We ran r²SCAN on HSE06 geometries on a substitutional iron dopant (Fe_Si) in diamond cubic elemental silicon (charge +1, spin 3/2, about Cs symmetry, nucleus: Si with 3 Si at 2.32 to 2.37 Å and 1 Fe at 2.39 Å, 2.39 Å from the atom with the most spin, mean of 2 alike) (remark: not fully relaxed; another electronic state than HSE06's; may be spin-contaminated; sensitive to the k-mesh; rough, as it's sensitive to the k-mesh; the isotropic part lacks core polarization) and found that its ²⁹Si Fermi contact term is 6.74 MHz and its ²⁹Si anisotropic HFCC A_aniso (A∥ = A_iso + 2A_aniso) is 1.07 MHz.
When a silicon vacancy defect (Vac_Si) in zinc-blende Si₀.₅Ge₀.₅ (an ordered alloy, charge -1, spin 3/2, about Td symmetry, nucleus: Si with 4 Ge at 2.40 to 2.42 Å, 2.42 Å from the atom with the most spin, mean of 12 alike) is calculated with PBEsol on HSE06 geometries (remark: the isotropic part lacks core polarization), the ²⁹Si Fermi contact term is -6.59 MHz and the ²⁹Si anisotropic HFCC A_aniso (A∥ = A_iso + 2A_aniso) is -1.73 MHz.
When vanadium (V, which isn't a vacancy) on Si's site in alpha-quartz SiO2 in P3221 (charge 0, spin 1/2, about C2 symmetry, nucleus: Si with 4 O at 1.61 to 1.62 Å, 3.14 Å from the atom with the most spin, mean of 2 alike) is calculated with DD-PBE0 on HSE06 geometries (remark: the isotropic part lacks core polarization), the ²⁹Si Fermi contact term is -12.2 MHz and the ²⁹Si anisotropic HFCC A_aniso (A∥ = A_iso + 2A_aniso) is -1.23 MHz.
When interstitial Ta in beta-Si3N4 in P63/m (charge -2, spin 1/2, about C1 symmetry, nucleus: Si with 4 N at 1.71 to 1.75 Å, 3.46 Å from the atom with the most spin, mean of 2 alike) is calculated with PBEsol on HSE06 geometries (remark: a lower, rearranged state exists; the isotropic part lacks core polarization), the ²⁹Si Fermi contact term is -11.0 MHz and the ²⁹Si anisotropic HFCC A_aniso (A∥ = A_iso + 2A_aniso) is -0.47 MHz.
We ran PBEsol on HSE06 geometries on zinc replacing silicon (Zn_Si) in sinoite (disilicon dinitride oxide) (charge -1, spin 1/2, about C1 symmetry, nucleus: Si with 1 O at 1.62 Å and 3 N at 1.71 to 1.73 Å, 1.73 Å from the atom with the most spin, the lower in isotropic coupling's size of 2 such) (remark: the isotropic part lacks core polarization) and found that its ²⁹Si Fermi contact term is 19.2 MHz and its ²⁹Si anisotropic HFCC A_aniso (A∥ = A_iso + 2A_aniso) is 0.36 MHz.
When Cr on Si's site in 4H-SiC in P63mc (4H polytype, charge 0, spin 1, on the quasi-cubic site of Si, about C3v symmetry, nucleus: Si with 4 C at 1.88 to 1.89 Å, 3.07 Å from the atom with the most spin, mean of 9 alike) is calculated with r²SCAN on HSE06 geometries (remark: the isotropic part lacks core polarization), the ²⁹Si Fermi contact term is -17.0 MHz and the ²⁹Si anisotropic HFCC A_aniso (A∥ = A_iso + 2A_aniso) is -1.14 MHz.